Within MACE-MPA-0 (machine-learned potential), CsRbO2 (Imm2, #44) is found to have an energy of mixing from CsO and RbO in the Immm structure of 12.34 meV/atom.